Computed values

RPBE//r2SCAN+rVV10 gives the reaction O-H* + TiF4 → O-TiF3* + HF (first ligand exchange) on α-cristobalite SiO2(101) with 4.9 single silanols per nm² (1.63 nm² cell) (remark: not checked against measurements) an adsorption energy E_ads of the reactant (negative = exothermic) of -0.02 eV, a reaction energy from separated reactants to separated products of 0.46 eV, an E_rxn at the preferred site among those considered (non-interacting reactants to non-interacting products) of 0.44 eV, a ΔE (separated reactants → adsorbed products, before desorption) of 0.27 eV and an energy of desorption of the volatile reaction product of 0.19 eV.
LAK on r2SCAN geometries gives an O atom (bonded to 2 In and 1 Ga; 2.82 Å from the defect) at an O vacancy holding one H (charge -1; as H on metal; the missing O was bonded to 2 In, 1 Ga and 1 Zn; nearest metals Ga at 1.8 Å, Zn at 1.9 Å, In at 2.3 Å, In at 3.5 Å and In at 3.6 Å) in melt-quenched amorphous InGaZnO4 (quench rate 270 K/ps) (remark: such values missed their lab check; a learned potential made the glass; metals trap two of the electrons, and in HSE06 such forms are almost never as stable as charge +1; includes a lasting rearrangement of the glass) a C_Q(¹⁷O) of 5.13 MHz.
PBEsol ΔSCF on r2SCAN+rVV10 geometries predicts that a Hf atom (in C7H13HfN2; bonded to 2 N and 5 C, and to N of the surface) of the adsorbed product of the step N-Hf(C5H5)(NMe2)2* + NH3 → N-Hf(C5H5)(NH2)(NMe2)* + HNMe2 (earlier: HfCp(NMe2)3 binds at N-H and loses NMe2 as HNMe2) on β-Si3N4(0001) termination carrying 6.0 NH2 + 6.0 NH per nm² (surface coverage 0.67 nm⁻²) (remark: not checked against measurements; the product may have lower forms; less sure for a transition metal in a compound) has a Hf 4f7/2 core-level shift relative to Hf bonded to 3 N and 5 C in gas-phase HfCp(NMe2)3 of -0.92 eV.
rev-vdW-DF2 gives an ordered monolayer of the thiol C10H5F17S (R-SH → RS* + H*, R = 1H,1H,2H,2H-perfluorodecyl, H* on a surface anion) on clean monoclinic HfO2(-111) (2.29 molecules/nm², 1 per cell) (remark: not checked against measurements) a reaction energy per molecule relative to the uncoated surface and gas-phase molecules (negative = favorable) of -2.17 eV and a reaction energy per unit area relative to the uncoated surface and gas-phase molecules (negative = favorable) of -5.0 eV/nm².
rev-vdW-DF2//r2SCAN+rVV10 predicts that PH3 adsorbed on Si(110), with one H on each top Si atom (1.25 nm² cell) (remark: not checked against measurements) has an E_ads of the molecule (negative = bound) of -0.16 eV.
PBEsol ΔSCF on r2SCAN+rVV10 geometries gives a Ru atom (bonded to 10 C) of intact adsorbed (2,4-dimethylpentadienyl)(ethylcyclopentadienyl)ruthenium on Ru(0001)-p(2×2)-O (θ = 1/4, hcp sites) (surface coverage 0.99 nm⁻²) (remark: its lab check passed, but had no case like this; less sure for a transition metal in a compound) a Ru 3d5/2 core-level binding energy relative to EF (calibrated against one experimental peak) of 280.47 eV and a binding energy offset of the ruthenium 3d5/2 photoemission peak from the substrate's own peak of 0.48 eV.
ωB97M-V/SMD//B3LYP-D4 with no outer waters and a literature proton hydration energy predicts that the aqueous equilibrium [Ta(C2O4)(OH)3(H2O)] ⇌ [Ta(C2O4)(OH)4]⁻ + H⁺ (ligand, in any protonation state: oxalate) (remark: this method missed its lab check; the method's mean absolute error on like measurements is 4.1 log units) has a pKa value at 25 °C of -0.4 and a ΔG°_rxn(25 °C) of -2.5 kJ/mol.
CCSD(T)//ωB97X-D3(BJ) predicts that gaseous MoCp(CO) (name: carbonyl(cyclopentadienyl)molybdenum) (remark: a ground state's spin is unsure) has a vertical ionization potential of 6.69 eV and an adiabatic ionisation potential (AIP) of 6.50 eV.
transition-state theory on optB88-vdW//r2SCAN+rVV10 gives tetrakis(tert-butoxo)hafnium adsorbed on hydroxylated monoclinic ZrO2(-111), with 4.5 bridging OH per nm² (1.33 nm² cell) (remark: not checked against measurements; includes a rearrangement of the surface) an Ea(molecular desorption, 250 °C) in the Arrhenius rate law of 2.55 eV, a log10 of the first-order rate constant for molecular desorption in s⁻¹ at 150 °C of -5.8, a log10 of the first-order rate constant for molecular desorption in s⁻¹ at 250 °C of 0.0, a log10 of the first-order rate constant for molecular desorption in s⁻¹ at 350 °C of 3.9 and a log10 of the first-order rate constant for molecular desorption in s⁻¹ at 450 °C of 6.8.
r2SCAN+rVV10 predicts that the band of the skeletal bend at N bonded to two C and Hf (mixed with the torsion of CH3 bonded to C; skeletal bend at Hf bonded to Ge and three N; the 3rd highest in wavenumber of 3 such; one mode per cell) at the reacting site after the step Ge-H* + Hf(NEtMe)4 → Ge-Hf(NEtMe)3* + HNEtMe on H-passivated Ge(100)-2×1 surface made up of H–Ge–Ge–H dimers (in-plane cell area of 1.3 nm²) (remark: the product may have lower forms) has a harmonic frequency of 327 1/cm and a harmonic band position after H → D exchange of 282 1/cm.
r2SCAN-D4//PBE0-D3(BJ) predicts that the gas-phase reaction CoCp(chd) → Co(chd) + Cp (chd: 1,3-cyclohexadiene) (remark: not checked against measurements; a ground state's spin is unsure) has a bond dissociation enthalpy (BDE) at 298 K of 441.9 kJ/mol.
LAK with a full core hole on r2SCAN geometries predicts that an O atom (neighbours In at 2.13 Å (which has 5 O), In at 2.15 Å (6 O), In at 2.23 Å (6 O), In at 2.35 Å (6 O)) in amorphous In2O3 (defect-free, quenched sample 1, 1 eV broadening, energy scale calibrated to ZnO's measured peak) (remark: not checked against measurements; a learned potential made the glass) has a σ_peak (O K-edge absorption, 1st of 2 peaks) of 0.95 Mb and an oxygen K-edge photoabsorption cross section at peak 2 of 2 of 0.87 Mb.
PBEsol on r2SCAN+rVV10 geometries predicts that a perovskite cell of 8 SrTiO3 units with co-substitution of 1 Ti by Ga and 1 O by F (Pm-symmetry configuration, lowest in energy of those found, stress σ = 0, pseudocubic directions with c ≥ b ≥ a) (remark: not checked against measurements; its symmetry isn't settled) has an a-axis Born effective charge averaged over the F atoms of -1.39 e, an average Born effective charge of F along the b axis of -1.41 e and a mean Z*cc(F) of -2.36 e.
r2SCAN-D4//ωB97X-D3(BJ) predicts that the gas-phase dissociative electron attachment e⁻ + Mo(CO)4(NH3) → Mo(CO)3(NH3)⁻ + CO (remark: not checked against measurements) has a thermochemical threshold Eth(0 K) of 0.84 eV.
r2SCAN+rVV10 predicts that a surface Si atom (bonded to 4 Ni and Si, and to C of the adsorbate; 0.2 Å above the adsorbate-free surface's top heavy atom; one of 2 alike) beside reacted InMe3 (split into CH3In (on Ni and Si) and 2 × CH3 (on Si)) on bare NiSi(010), in the setting Pnma, whose b is the shortest axis (coverage 0.89 per nm²) (remark: the thin slab distorts; the surface is metastable, as it has a lower form; other products may be lower) has a shortest Si–Ni bond length of 2.27 Å, a longest Si–Ni bond of 2.38 Å, a bond length d(Si-Si) of 2.57 Å and a bond length between surface Si and adsorbate C of 1.89 Å.
scalar-relativistic LDA gives an isolated Si⁰–Ca⁰ atom pair (energies in the center-of-mass system, collision at zero impact parameter, lowest state found) (remark: not checked against measurements) a classical turning point at 1 eV of 1.908 Å, a classical turning point at 3 eV of 1.727 Å, a classical turning point at 10 eV of 1.463 Å, a classical turning point at 30 eV of 1.212 Å, a classical turning point at 100 eV of 0.942 Å and a classical turning point at 300 eV of 0.661 Å.
r2SCAN+rVV10 gives layered hexagonal AlN co-doped with 25 cat% Zn and 25 cat% Si, held flat (relaxed lattice parameters and positions (zero stress), one Al24Zn12Si12N48 SQS, no configurational averaging) an effective number of nearest neighbors of N of 3.9 and an average bond length of N of 1.901 Å.
rev-vdW-DF2//r2SCAN+rVV10 gives the reaction Hf(acac)3* + F* + Sn(acac)2(g) → Hf(acac)4* + SnF(acac)(g) at a top Hf atom (originally bonded to 6 F) on amorphous HfF4 (surface area of 1.39 nm² per cell) (remark: not checked against measurements; a state may be metastable; crowded by its periodic images; includes a rearrangement of the surface; one site of one small amorphous model) a reaction energy of ligand uptake of 0.37 eV.
transition-state theory on rev-vdW-DF2//r2SCAN+rVV10 gives the reaction Hf(NEtMe)4 → C12H31HfN4* + H* (by C-H scission; Hf(NEtMe)4 = tetrakis(ethylmethylamido)hafnium) at a full inhibitor layer of butanal (bound by butanal → C4H7O* + ½ H2; 4.0 per nm²) on bare W(110) (1.48 nm² cell, gas at 10 Pa) (remark: not checked against measurements; an unconfirmed saddle; with estimated vibrations) an activation energy of the reaction from the adsorbed state, from the local Arrhenius slope at 250 °C of 1.88 eV, a log k (base 10, k in s⁻¹) for the surface reaction from the adsorbed state at 250 °C of -8.7, a log10(k_rev/s⁻¹) at 250 °C of 8.3 and a log10 γ (γ = reaction probability per collision) at 250 °C of -24.7.
r2SCAN gives the Σ3 (22-1)/(001)[1-10] asymmetric tilt grain boundary in rock-salt TiC a largest interstitial void radius, measured to the nearest nucleus of 1.97 Å.
RPBE//rev-vdW-DF2 predicts that the reaction Ir(C2H4)2(Cp)* + O* → Ir(cyclo[CCHCHCHCH])(C2H4)2* + OH* on Ir(211) has a ΔE‡ from the separately adsorbed reactants of 0.70 eV.
HSE06 ΔSCF on r2SCAN+rVV10 geometries predicts that a C atom (in C6H6N; bonded to N and 2 C) of the adsorbed product of the step OH* + aniline → NHPh* + H2O on hydroxylated α-Al2O3(0001), with 15.3 bridging OH per nm² (coverage 0.73 per nm²) (remark: the product may have lower forms) has a C 1s BE (vs. E_vac of the adsorbate-free surface, one-point calibration to experiment) of 289.71 eV.
rev-vdW-DF2 predicts that an ordered monolayer of the thiol C11H24OS (R-SH → RS* + ½ H2, R = 11-hydroxyundecyl) on clean (100) facet of TiN (3.74 molecules/nm², 1 per cell) (remark: not checked against measurements) has a reaction energy per molecule relative to the uncoated surface and gas-phase molecules (negative = favorable) of -2.08 eV, a reaction energy per unit area relative to the uncoated surface and gas-phase molecules (negative = favorable) of -7.8 eV/nm² and a bare-substrate work function of 3.20 eV.
r2SCAN gives wurtzite GaN with 12.5% Be and 12.5% Si on the cation sublattice (zero stress, single Ga36Be6Si6N48 SQS, monodomain state) (remark: the same calculation in r2SCAN+rVV10 missed its lab check) a piezoelectric coefficient d33 of 1.6 pm/V, a piezoelectric coefficient d31 of -1.0 pm/V, a piezoelectric coefficient d15 of -2.1 pm/V and an effective d33,f of a film clamped by its substrate, along c of 1.12 pm/V.